Computed values

optB88-vdW run on NbTiMoN₃ [Amm2], +0.8% biaxial strain in the (001) plane finished: density of states within about 0.2 eV of the Fermi level = 0.115 states/eV per atom, energy relative to the unstrained cell = 2.952 meV/atom, mean in-plane stress, positive in tension = 5.755 GPa
r²SCAN+rVV10 run on NbPI [P-6m2] finished: density of states within about 0.2 eV of the Fermi level = 0.841 states/eV per atom
SCAN run on PbHg₃SeTe₃ [P4/mmm] finished: density of states within about 0.2 eV of the Fermi level = 0.465 states/eV per atom
DFT (PBE) run on Fe₂CuNi₅ [Pmmm], +0.5% biaxial strain in the (001) plane finished: density of states within about 0.2 eV of the Fermi level = 0.767 states/eV per atom, spin polarisation near the Fermi level = -54.83 %, largest spin moment on one atom = 2.920 μB, energy relative to the unstrained cell = 0.356 meV/atom, mean in-plane stress, positive in tension = 1.056 GPa
DFT-LDA run on Sc₂YN₃ [I4/mmm], +1.6% biaxial strain in the (001) plane, other dimensions held finished: density of states within about 0.2 eV of the Fermi level = 0.024 states/eV per atom
DFT (PBE) run on Cu₃Si (tricopper silicide) [Fm3̄m] finished: density of states within about 0.2 eV of the Fermi level = 0.233 states/eV per atom, mean Fermi velocity = 10.60 10⁵ m/s
optB88-vdW run on TaP (tantalum phosphide) [P6̄m2] finished: density of states within about 0.2 eV of the Fermi level = 0.155 states/eV per atom, mean Fermi velocity = 4.025 10⁵ m/s
LAK run on Ga₂Al₂N₃P [P3m1] finished: density of states within about 0.2 eV of the Fermi level = 0.036 states/eV per atom
WC run on Zn₃SiTe [Pmmm] finished: density of states within about 0.2 eV of the Fermi level = 0.280 states/eV per atom
revPBE run on ReSSe, ultrathin sheet finished: density of states within about 0.2 eV of the Fermi level = 0.995 states/eV per atom
DFT (PBEsol) run on Ti2Nb2CN3 [Pmmm], -1% uniaxial strain along [010] finished: density of states within about 0.2 eV of the Fermi level = 0.399 states/eV per atom, energy relative to the unstrained cell = 2.264 meV/atom, uniaxial stress, positive in tension = -6.697 GPa
r2SCAN meta-GGA run on FeCo₃ [Pm3̄m] finished: density of states within about 0.2 eV of the Fermi level = 0.587 states/eV per atom, spin polarisation near the Fermi level = -57.91 %, largest spin moment on one atom = 2.870 μB
DFT (PBE) run on TiAl (titanium aluminide) [P3m1] finished: density of states within about 0.2 eV of the Fermi level = 0.879 states/eV per atom
DFT-LDA run on BAlAsSb [P3m1] finished: density of states within about 0.2 eV of the Fermi level = 0.246 states/eV per atom, mean Fermi velocity = 5.417 10⁵ m/s
DFT (PBEsol) run on Ti₄CN₃ [Cmmm], +1% biaxial strain in the (100) plane, other dimensions held finished: density of states within about 0.2 eV of the Fermi level = 0.367 states/eV per atom, energy relative to the unstrained cell = 3.942 meV/atom, mean in-plane stress, positive in tension = 6.822 GPa
r2SCAN meta-GGA run on InBi [F-43m] (remark: doubtful) finished: density of states within about 0.2 eV of the Fermi level = 0.042 states/eV per atom
GFN1-xTB (tight binding) run on NbMoS₂Se₂ [P3m1], -2.4% biaxial strain in the (0001) plane finished: density of states within about 0.2 eV of the Fermi level = 0.735 states/eV per atom, energy relative to the unstrained cell = 9.493 meV/atom, mean in-plane stress, positive in tension = -3.787 GPa
DFT (PBEsol) run on rock-salt LaSe [Fm-3m] finished: density of states within about 0.2 eV of the Fermi level = 0.594 states/eV per atom, mean Fermi velocity = 6.880 10⁵ m/s, shear modulus (Hill average) = 34.67 GPa, Young's modulus (Hill average) = 90.63 GPa, elastic constant C11 = 196.2 GPa, elastic constant C12 = 19.19 GPa
DFT (PBEsol) run on Co2Ag [I4/mmm] finished: density of states within about 0.2 eV of the Fermi level = 0.812 states/eV per atom, mean Fermi velocity = 3.590 10⁵ m/s, spin polarisation near the Fermi level = -60.37 %, largest spin moment on one atom = 1.629 μB
revTPSS run on V₄N [Pm3̄m] finished: density of states within about 0.2 eV of the Fermi level = 1.200 states/eV per atom
PBE+D3(BJ) run on TaWS₃Se [P3m1], -0.5% biaxial strain in the (0001) plane finished: density of states within about 0.2 eV of the Fermi level = 0.405 states/eV per atom, energy relative to the unstrained cell = 0.818 meV/atom, mean in-plane stress, positive in tension = -1.320 GPa
PBEsol+D3 run on LiInO₂ (lithium indium oxide) [P4/mmm] (remark: doubtful) finished: density of states within about 0.2 eV of the Fermi level = 0.069 states/eV per atom
DFT (PBE) run on Y2GaIn2As [Amm2], at 1 GPa finished: density of states within about 0.2 eV of the Fermi level = 0.357 states/eV per atom
DFT (PBEsol) run on calcite-type vanadium borate, +0.5% biaxial strain in the (0001) plane finished: density of states within about 0.2 eV of the Fermi level = 0.405 states/eV per atom, spin polarisation near the Fermi level = 100 %, largest spin moment on one atom = 1.899 μB, energy relative to the unstrained cell = 0.555 meV/atom, mean in-plane stress, positive in tension = 2.046 GPa